Calculations on Ag₂BiLaS₄ [P2/m, monoclinic] with DFT-r2SCAN yield an electron effective mass of 0.33 electron masses.

With r²SCAN+D3(BJ), we obtain for C₃H₃N₇O₃ [P1̄, triclinic] an electron effective mass of 8.99 electron masses.

With DFT-PBEsol, we obtain for AlCsF₆Hg [P312, trigonal] an electron effective mass of 0.83 electron masses.

Calculations on IrNbPb [F4̄3m, cubic] with DFT (LDA) yield an electron effective mass of 0.23 electron masses.

Calculations on ordered In₀.₁₂₅Ga₀.₃₇₅Al₀.₅N [P3m1, trigonal] with DFT-PBEsol yield an electron effective mass of 0.28 electron masses.

With r²SCAN+rVV10, we obtain for C16H8Se3 [P212121] an electron effective mass of 2.97 electron masses.

Calculations on C4S6 [P21/c] (-3% biaxial strain in the (010) plane, other dimensions held) with r²SCAN+D3(BJ) (remark: doubtful) yield an electron effective mass of 1.50 electron masses.

Calculations on ordered MoS₁.₅Te₀.₂₅Se₀.₂₅ [Pm, monoclinic] with GFN1-xTB (tight binding) (remark: doubtful: it relaxed to a cell whose proportions differ from the given one's by over 8%) yield an electron effective mass of 0.84 electron masses.

With r²SCAN+D3(BJ), we obtain for C₁₄H₁₄Cl₂CdN₂O [P1̄, triclinic] (remark: doubtful) an electron effective mass of 3.48 electron masses.

With rVV10, we obtain for C₂₀H₈N₂S₄ [P2₁, monoclinic] (at 4.5 GPa) an electron effective mass of 5.79 electron masses.

With DFT-r2SCAN, we obtain for Hg₂Te₇Zn₅ [I4̄m2, tetragonal] an electron effective mass of 0.08 electron masses.

With DFT-HSE06, we obtain for PPbRb [P6₃mc, hexagonal] an electron effective mass of 0.16 electron masses.

Calculations on Li2CuCl3 [I4/mmm] with TASK yield an electron effective mass of 0.46 electron masses.

With r²SCAN+D3(BJ), we obtain for C₁₄H₈S₂ [P2₁/c, monoclinic] (at 2 GPa) an electron effective mass of 1.64 electron masses.

Calculations on HfK₂Se₄Sn [Imma, orthorhombic] with BEEF-vdW (remark: doubtful) yield an electron effective mass of 0.57 electron masses.

With DFT-r2SCAN, we obtain for NaLa2TlSe4 [P2/m] (remark: doubtful) an electron effective mass of 0.76 electron masses.

With PBEsol+D3, we obtain for Cd₃KLiO₄ [Cm, monoclinic] an electron effective mass of 0.21 electron masses.

With DFT-r2SCAN, we obtain for CdPb₄S₄Se [R3m, rhombohedral] an electron effective mass of 0.19 electron masses.

With DFT-PBEsol, we obtain for Mg₂PbSeTe₂ [Cm, monoclinic] (on the lattice of PbCd2SeTe2) an electron effective mass of 0.62 electron masses.

Calculations on ordered Mg₀.₅Cd₀.₂₅Hg₀.₂₅Te [I4̄, tetragonal] (+1.5% biaxial strain in the (001) plane) with TASK yield an electron effective mass of 0.25 electron masses.

With DFT-HSE06, we obtain for ordered BeSnP₁.₅Sb₀.₅ [C2, monoclinic] an electron effective mass of 0.34 electron masses.

Calculations on Ca₂Se₄Si [Cmmm, orthorhombic] with DFT-r2SCAN yield an electron effective mass of 0.23 electron masses.

Calculations on S₃Sr [Aea2, orthorhombic] (+2.4% biaxial strain in the (001) plane, other dimensions held) with DFT-PBEsol (remark: doubtful: two programs disagree under PBEsol) yield an electron effective mass of 0.69 electron masses.

Calculations on Na₂NiO₂ [Immm, orthorhombic] with mBJ yield an electron effective mass of 2.09 electron masses.

Calculations on C₅H₁₃Cl₃N₂Zn [P2₁, monoclinic] (at 4 GPa) with rVV10 yield an electron effective mass of 1.33 electron masses.

With DFT-PBEsol, we obtain for β-NaFeO2-type MgN₂Si (+1.6% uniaxial strain along [001], other dimensions held) an electron effective mass of 0.35 electron masses.

Calculations on Ga₂In₄SSe₅ [P3m1, trigonal] (-2.4% uniaxial strain along [1-100]) with r²SCAN+D3(BJ) yield an electron effective mass of 0.14 electron masses.

With HSE12s, we obtain for YCuS2 [C2/m] an electron effective mass of 0.81 electron masses.

With r²SCAN+D3(BJ), we obtain for PdPt₅S₁₂ [C2/m, monoclinic] (+0.8% uniaxial strain along [100]) an electron effective mass of 0.33 electron masses.

Calculations on ordered Mg₀.₁₂₅Zn₀.₈₇₅O [Cm, monoclinic] with mBJ yield an electron effective mass of 0.35 electron masses.

With MS1, we obtain for BeCuGaTe₃ [Cc, monoclinic] an electron effective mass of 0.25 electron masses.

With DFT-r2SCAN, we obtain for MgAgAlTe3 [Cm] an electron effective mass of 0.19 electron masses.